hydroxylated α-Al2O3(0001) (15.3 bridging OH/nm²), C atom (in a molecule with no bond to the surface; bonded to 3 H and C; one of 3 alike) of intact adsorbed dicobalt hexacarbonyl tert-butylacetylene, surface coverage 0.73 nm⁻² by PBEsol ΔSCF on r2SCAN+rVV10 geometries (remark: not checked against measurements) → core-level C 1s binding-energy shift (relative to C bonded to 3 H and C in gaseous CCTBA) -1.04 eV
amorphous HfO2 with 6.7 OH per nm², then modified (added HCl: 0.8 per nm²), recoil ejection of H2O from the surface, H2O launched as a whole with 1.911 eV along the outward normal, its O having 1 bond to surface Hf and lying 0.73 Å below the outermost atom, 1.19 nm² surface cell, T = 0 K, single trajectory by r2SCAN molecular dynamics (remark: may be off, as the trajectory didn't conserve energy well; a learned potential made the glass) → maximum magnitude of the restoring force acting on the outgoing H2O 1.34 eV/Å, Δz of H2O at F_max 0.56 Å, angle between the H2O velocity and the surface normal at the moment of escape 23 deg, E∥ of H2O as it clears the surface 0.04 eV, internal kinetic energy of H2O at the moment of escape 0.02 eV, substrate kinetic energy as H2O escapes from the surface 0.18 eV
amorphous indium-gallium oxide (2:1 In:Ga), O atom (neighbours In at 2.08 Å (which has 5 O), In at 2.09 Å (5 O), In at 2.24 Å (6 O); 2.63 Å from the defect) at an O vacancy (charge +2; the missing O was bonded to 2 In and 1 Ga; nearest metals Ga at 2.1 Å, In at 2.3 Å, In at 2.4 Å, In at 3.4 Å and In at 3.6 Å), smeared by 1 eV, energy axis anchored to the peak position measured for ZnO by r2SCAN with a full core hole (remark: such values missed their lab check; a learned potential made the glass) → oxygen K-edge XAS onset (0.25 Mb cross-section threshold) 531.01 eV, spectral centroid Ec of the oxygen K-edge absorption in the range 528 to 548 eV 538.04 eV, X-ray absorption peak energy Ep (O K edge, 1st of 3 peaks) 533.2 eV, absorption peak position E_peak at the O K edge (peak 2 of 3) 537.7 eV, O K-edge absorption peak energy (3rd of 3 peaks) 543.7 eV
silanol-terminated SiO2 (α-cristobalite, (101) face) with 4.9 single ≡Si–OH sites per nm², Sb atom (in C4H10O2Sb; bonded to 2 O, and to O of the surface) of the adsorbed product of the step O-H* + Sb(OEt)3 → O-Sb(OEt)2* + EtOH, surface coverage 0.61 nm⁻² by HSE06 ΔSCF on r2SCAN+rVV10 geometries (remark: its lab check passed, but had no case like this; its calibration, in a metal, may not carry over; the product may have lower forms; less sure, as electrons probably drifted into a level that the hole pulls down) → Sb 3d5/2 core-level binding energy (CLBE, from the surface's pre-adsorption vacuum level, aligned to one measured peak) 536.27 eV
hexagonal La2O3 (P-3m1), silicon replacing lanthanum complexed with an oxygen interstitial (Si_La–O_i), charge 0, spin 1/2, about C1 symmetry, nucleus: O with 1 Si at 1.66 Å and 3 La at 2.63 to 2.79 Å, 4.63 Å from the atom with the most spin by HSE06 (remark: this charge is never the stable one) → ¹⁷O HFC principal value Aii (lowest in magnitude) 0.36 MHz, intermediate-magnitude principal value of the ¹⁷O hyperfine tensor 0.45 MHz, ¹⁷O principal hyperfine coupling constant (largest in magnitude) -9.09 MHz, A_iso^core(¹⁷O) 2.58 MHz
alpha-GaN, arsenic replacing nitrogen complexed with a hydrogen interstitial (As_N–H_i), charge 0, spin 1/2, about Cs symmetry, nucleus: As with 4 Ga at 2.27 to 2.30 Å, part of the defect, 3.21 Å from the atom with the most spin by HSE06 (remark: this charge is never the stable one; the isotropic part lacks core polarization; in a test radical the isotropic part was over 25% off the all-electron value) → ⁷⁵As hyperfine principal component A1 (ordered by increasing magnitude) 6.40 MHz, ⁷⁵As A-tensor principal value (second largest in magnitude) 6.49 MHz, largest-magnitude principal value of the ⁷⁵As hyperfine tensor 7.49 MHz
interstitial fluorine (F) at the coincident interface between bilayer graphene and NiAl(110), one solute in every 1.04 nm², 9:20 surface cells coincident, 30° twist, graphene lattice strained by 0.8% and -1.2% by r2SCAN+rVV10 (remark: the same calculation in r2SCAN missed its lab check; an idealized interface, with no sites tried inside the graphene) → Rice-Wang strengthening energy per solute atom (negative if embrittling) with the solute on the graphene fracture surface 2.84 eV, ΔW_sep/A with the solute on the graphene cleavage surface 0.44 J/m2
nitrogen dangling bond with two Ga neighbours and one Al neighbour plus an added H atom, near the interface of Si3N4 grown on the polar faces of Al0.25Ga0.75N, 1.1 Å deep in Al0.25Ga0.75N, interface 2, N-face (000-1) Al0.25Ga0.75N/Si3N4 by HSE06 (remark: one site in one model; a lower structure may be missing; not checked against measurements) → binding energy Eb referenced to an isolated H atom, positive for a bound state, with the defect charge unchanged at 0 4.87 eV, energy cost of removing the bound H as a free atom with the Fermi energy at the valence band edge Ev of Al0.25Ga0.75N 4.87 eV, binding energy relative to an isolated H atom with the Fermi level at midgap of Al0.25Ga0.75N (positive = bound) 4.60 eV, H removal energy referenced to the free atom at EF = Ev + Eg of Al0.25Ga0.75N (positive if bound) 2.74 eV
bare RuAl(110), ordered monolayer of the amine C8H19N (R-NH2 → RNH2*, R = octyl) by optB88-vdW on rev-vdW-DF2 geometries (remark: not checked against measurements; r2SCAN+rVV10's magnetism here may be an artefact; a small difference, which magnifies errors) → ΔE_rxn per additional molecule for a coverage change from 3.19 to 3.99 nm⁻² (exothermic if negative) -1.7 eV, ΔE_rxn per additional molecule for a coverage change from 3.99 to 5.32 nm⁻² (exothermic if negative) -1.4 eV
gaseous Hf(Si(OH)3)(CH3O)2Cp by ωB97X-D3(BJ) → dipole moment μ 2.63 D
cubic zinc-blende AlN with 16.7% of the cations substituted by Ca and 16.7% by Sn, no applied stress, one SQS realization with cell contents Al32Ca8Sn8N48 by r2SCAN+rVV10 → mean atomic charge of Al from Bader analysis 2.48 e, mean atomic charge of Sn from Bader analysis 1.95 e, mean atomic charge of Ca from Bader analysis 1.43 e, mean atomic charge of N from Bader analysis -2.22 e
reaction NiCp(NO)* → Ni(cyclo[CCHCHCHCH])(NO)* + H* on Ni/Si-terminated NiSi(010) (axes b < a < c) by r2SCAN+rVV10//rev-vdW-DF2 (remark: the same calculation in rev-vdW-DF2 missed its lab check) → activation barrier relative to the adsorbed reactant 1.40 eV, ETS relative to the gas-phase reactant -1.92 eV
Ru (P63/mmc), cleavage through a sheet of Cu on Ru sites in the (0001) plane, 15.79 Cu per nm² or 1 per primitive cell of the plane, neutral cell, cut between atomic planes 2.13 Å apart by r2SCAN (remark: this method missed its lab check) → change in relaxed work of separation per Cu atom (bulk-to-surface segregation energy, negative if embrittling) -0.70 eV, relaxed (W_sep − W_sep,pure)/W_sep,pure -31.6 %
clean (100) facet of MgO, etch step *MgCl + HCl(g) → *MgCl-Cl + H (on 1 O) (HCl splitting its H-Cl bond; once the site has reacted with 1 HCl), in-plane cell area of 1.41 nm² by r2SCAN+rVV10 → calculated pre-reaction bandgap of the thin slab with surface states 4.15 eV
reaction of SiCl3CH3 with HCl to form SiCl4 and CH4 in the gas phase by ωB97M-V//ωB97X-D3(BJ) (remark: this method missed its lab check on activation energies) → enthalpic barrier at 298 K from infinitely separated reactants along the singlet reaction path 212.6 kJ mol⁻¹
oxidative attack of H2O2 on the Ga–P bond of the Ga(OH)2(H2O)–PH2 cluster model of GaP in water, explicit solvation by 6 extra waters, 1 molar etchant, oxidation in more than one elementary step by ωB97M-V/C-PCM//B3LYP-D4 (remark: this method missed its lab check; probably too high, as this functional overestimates saddles with a long O-O bond; the metal has fewer neighbors than in many solids, so may react far more easily than its film; the metal may hold too few waters; ωB97M-V's barriers on metals are below measured ones) → overall free-energy barrier ΔG‡ (25 °C, largest climb from the reactants or any earlier minimum) 94.9 kJ mol⁻¹, log10 of the per-bond transition state theory rate in s⁻¹ at 25 °C in 1 M etchant -3.8
cubic Rh (Fm-3m), randomly placed Br atoms on Rh sites, c = 2.9/100 per lattice site by PBEsol → ρ_calc 12.5 g/cc, volume dilatation referred to a perfect lattice of as many sites (uncertain by no less than 0.5 percentage points) 1.1 %
OH/H-terminated Si(100)-(2×1) (one of each per dimer, all OH on the same side of the dimer row), band of the Si-O stretch of O bonded to Mo and Si (mixed with the antisymmetric Mo-O stretch of O bonded to Mo and Si; the lower in wavenumber of 2 such; one mode per cell) at the reacting site after the step O-H* + O-MoO2Cl* → (O)2MoO2* + HCl (earlier: MoO2Cl2 binds at O-H and loses Cl as HCl), simulation cell of 1.2 nm² by PBEsol (remark: not checked against measurements; the product may have lower forms; rough, from few k-points) → IR band intensity per simulation cell (sum over both field directions parallel to the surface) 830 km/mol
cubic Y2O3 (Ia-3), Al on Y's site, charge +1, C1 but nearly C2 symmetry, local vibrational mode: the only one, mainly a stretch of O-Al by r2SCAN (remark: its lab check passed, but had no case like this; may lie within the host's longitudinal optical band) → ¹⁶O → ¹⁸O isotope shift of the harmonic frequency for an O atom 1.83 Å from the defect Al atom -12.3 cm⁻¹
amorphous In-Ga-Zn oxide (In:Ga:Zn = 1:2:1), O atom (bonded to 1 In, 2 Ga and 1 Zn; 3.69 Å from the defect) at an O vacancy (charge 0; the missing O was bonded to 2 Ga and 1 Zn; nearest metals Ga at 1.6 Å, Ga at 1.9 Å, Zn at 2.6 Å, Ga at 3.0 Å and Ga at 3.1 Å) by r2SCAN (remark: not checked against measurements; a learned potential made the glass; with the core hole its sign may differ) → initial-state O 1s core-level binding energy shift relative to the O average in the defect-free film 0.27 eV, ΔEB(O 1s, initial state) with respect to the same site in the defect-free cell 0.05 eV
substitutional Nb on the Ta site in amorphous Ta50N32O18, averaged over sites by PBEsol on r2SCAN geometries (remark: not checked against measurements; a learned potential made the glass; sites were chosen for an easy hop of the host's atom) → binding energy to a neighboring Ta vacancy (positive = attractive) -0.09 eV, energy barrier for hopping into an adjacent Ta vacancy 1.39 eV, vacancy-hop activation energy relative to Ta self-diffusion (migration barrier difference minus binding energy) 0.04 eV
an O vacancy near the interface of Al2SiO5 on GaN(0001), 3.3 Å into the amorphous Al2SiO5 from interface 1, the Ga face, (0001), of GaN against Al2SiO5, at a site bonded to 2 Al + 1 Si by HISS (remark: one site in one model; includes a wider rearrangement of the stack; not converged with the cell's size; a lower structure may be missing; the same calculation in HSE06 missed its lab check) → Fermi level position above the GaN VBM where the stable charge state changes between +2 and 0 3.56 eV
bare W(110), reaction SiH2* → SiH* + H* (further dissociation; following SiH4 → SiH3* + H* and then SiH3* → SiH2* + H*; the grafted Si is bonded to four W of the surface), 1.13 nm² cell by r2SCAN+rVV10 → TS bond length of the Si–H bond that is cleaved 1.93 Å, νi(TS), lower bound 452 cm⁻¹
Ga2O3 in the amorphous state, O atom (bonded to 3 Ga; 3.94 Å from the defect) at interstitial H (charge -1; as H on metal; nearest metals Ga at 1.6 Å, Ga at 1.8 Å, Ga at 2.8 Å, Ga at 2.9 Å and Ga at 3.0 Å) by LAK on r2SCAN geometries (remark: such values missed their lab check; a learned potential made the glass; usually not the lowest form at this charge) → ¹⁷O quadrupole coupling constant (C_Q) 6.07 MHz
In-Ga-Zn oxide (amorphous, 2:1:2 metal atomic ratio), O atom (neighbours Ga at 1.89 Å (which has 4 O), Ga at 1.90 Å (5 O), In at 2.33 Å (6 O), In at 2.48 Å (6 O)), quenched structure 7, no defects, broadening of 1 eV, energy axis shifted so the ZnO peak matches experiment by r2SCAN with a full core hole (remark: such values missed their lab check; a learned potential made the glass) → oxygen K-edge XAS onset (0.25 Mb cross-section threshold) 532.56 eV, spectral centroid Ec of the oxygen K-edge absorption in the range 528 to 548 eV 538.32 eV, X-ray absorption peak energy Ep (O K edge, 1st of 2 peaks) 534.5 eV, absorption peak position E_peak at the O K edge (peak 2 of 2) 537.7 eV
cubic ordered Ga0.25Al0.75P (P-43m), vanadium replacing aluminum, chemically ordered alloy by r2SCAN with HSE06 band edges (remark: such peaks were too low in GaN; this method missed its lab check on levels) → Eem (radiative e⁻ capture, initial charge +1) 1.77 eV
anatase TiO2 with 1 Y for Ti and 1 V for Ti in 16 formula units, lowest arrangement found, stress-free, space group P1, the ideal anatase cell's axes a ≤ b by PBEsol (remark: not checked against measurements; the cell is polar, so this may be a frozen ferroelectric's response; includes local shifts around the defects) → polarization estimated from nominal ionic charges 6.7 μC/cm²
unsupported (001) nanosheet comprising 6 cationic layers of orthorhombic Pca21-ZrO2, polar c axis, 1×2 cell, 2 OH⁻ on the P+ face, 2 H⁺ on the P− face and 1 Hf_Zr per 53 Å², Hf in the P− surface cation layer by PBEsol on r2SCAN+rVV10 geometries (remark: not checked against measurements) → solution energy (taking up monoclinic HfO2 and giving off monoclinic ZrO2) 0.038 eV per Hf
gas-phase protolysis Rh(EtCp)(cod) + HI → Rh(cod)I + EtCpH, EtCpH: 1-ethylcyclopentadiene, cod: 1,5-cyclooctadiene by ωB97X-D3(BJ) → internuclear separation of the reacting Rh–C bond in the first reactant 2.21 Å, Mayer bond order (MBO) of the reactive Rh–C bond in the first reactant 1.80, Hirshfeld charge of Rh in the first reactant 0.35 e, H–I bond length (reacting bond, second reactant) 1.61 Å, second-reactant Mayer bond order for the H–I bond that undergoes reaction 0.99
reaction MoH2Cp2* → MoHCp2* + H* on Mo(321) precovered with 10.8 O per nm², A = 1.67 nm² by harmonic transition-state theory on rev-vdW-DF2 (remark: this method missed its lab check on clean surfaces' barriers; no saddle, as the path falls straight to the products; may be too fast, as any rise to the separated fragments isn't counted) → base-10 logarithm of the reaction probability per incident gas molecule at 300 °C, if not blocked by the layer 0.0
SrTiO3 in the amorphous state, reaction Sr-O + HCl → Sr-Cl + H-O of one molecule with one Sr-O bond, at one typical 2.5 Å bond of the attacked SrO8 unit, leaving-group O attached to 1 Ti and 3 Sr, its other bonds at 94°, 106° and 114° to this one by r2SCAN+rVV10 (remark: a learned potential made the glass) → calculated Eg(Γ) before the molecule arrives 3.64 eV
shorted capacitor of wurtzite Al0.67Sc0.33N (0001) on Pt(111) and under Hf-ended HfN(111), 8 cation planes thick, ordered alloy with zigzag chains of the rarer cation, fcc Pt and rock-salt HfN strained to fit the film, abrupt single-domain model, polarized away from the top interface by PBEsol on r2SCAN+rVV10 geometries (remark: not checked against measurements) → internal electric field along the film normal (positive along the polarization) 7.0 MV/cm